DFT results

According to GAM, the hexagonal Al3NiY3Ge2(10-10) surface [No. 189] (6.0 Å thick film) has a density of states within about 0.2 eV of the Fermi level of 0.447 states/eV per atom.
According to HSE06, Rh2Pd [I4/mmm] has a density of states within about 0.2 eV of the Fermi level of 1.185 states/eV per atom and a mean Fermi velocity of 4.424 10⁵ m/s.
At the optPBE-vdW level, the (10-10) surface of BaPdAg2In4 [R-3m] (5.4 Å film) shows a density of states within about 0.2 eV of the Fermi level of 0.481 states/eV per atom.
According to HSE06, the tetragonal Zn2PdY3(110) surface [No. 123] (9.9 Å thick film) has a density of states within about 0.2 eV of the Fermi level of 0.683 states/eV per atom.
At the HSE06 level, the orthorhombic Mo3W2Nb(010) surface [No. 65] (9.5 Å thick film) shows a density of states within about 0.2 eV of the Fermi level of 1.060 states/eV per atom.
According to mBEEF, the tetragonal NiLaGe(100) surface [No. 129] (4.2 Å thick film) has a density of states within about 0.2 eV of the Fermi level of 0.980 states/eV per atom.
At the HSE06 level, the cubic PuB12(001) surface [No. 225] (7.4 Å thick film) shows a density of states within about 0.2 eV of the Fermi level of 0.118 states/eV per atom, a spin polarisation near the Fermi level of -1.28 % and a largest spin moment on one atom of 4.481 μB.
According to LDA, the hexagonal Al6Sc2Y(10-10) surface [No. 191] (20.1 Å thick film) has a density of states within about 0.2 eV of the Fermi level of 0.475 states/eV per atom.
At the LDA level, rhombohedral Ag2CaLi2As2 [No. 166] shows a density of states within about 0.2 eV of the Fermi level of 0.120 states/eV per atom.
According to GGA-PBEsol, the tetragonal Zn2IrMg(100) surface [No. 119] (3.8 Å thick film) (remark: doubtful) has a density of states within about 0.2 eV of the Fermi level of 0.448 states/eV per atom.
At the HSE03 level, the monoclinic In2Ag2AuPd2(110) surface [No. 12] (11.3 Å thick film) shows a density of states within about 0.2 eV of the Fermi level of 0.307 states/eV per atom.
At the r2SCAN+rVV10 level, the tetragonal CuYBC(100) surface [No. 129] (3.5 Å thick film) (remark: doubtful) shows a density of states within about 0.2 eV of the Fermi level of 0.383 states/eV per atom.
At the vdW-DF-cx level, the tetragonal ScY4Se4(110) surface [No. 87] (12.3 Å thick film) shows a density of states within about 0.2 eV of the Fermi level of 0.870 states/eV per atom.
At the r²SCAN level, the (001) surface of Zr2ZnN [Cmcm] (6.6 Å film) shows a density of states within about 0.2 eV of the Fermi level of 0.582 states/eV per atom.
At the r²SCAN level, the tetragonal SnIn2ZnSr(100) surface [No. 107] (9.5 Å thick film) shows a density of states within about 0.2 eV of the Fermi level of 0.461 states/eV per atom.
At the WC level, a (001)-oriented film of NiBaGe (≈8-Å-thick layer with the outermost Ge substituted by Si, indices in the ordered crystal's lattice basis) shows a density of states within about 0.2 eV of the Fermi level of 0.785 states/eV per atom.